We ran PBEsol ΔSCF on r²SCAN+rVV10 geometries on a surface Hf atom (bonded to 6 O, and to N of the adsorbate; 1.5 Å below the adsorbate-free surface's top heavy atom) beside intact adsorbed SiH(NMe2)3 on (-111)-oriented monoclinic HfO2 after surface hydroxylation (2.3 × 10¹⁴ terminal and 2.3 × 10¹⁴ bridging OH groups/cm²) (θ = 0.76 nm⁻²) (remark: its lab check passed, but had no case like this; its calibration, in a metal, may not carry over; less sure for a transition metal in a compound) and found that its Hf 4f7/2 binding energy (referenced to the vacuum level of the adsorbate-free surface, calibrated to one measured line) is 21.14 eV.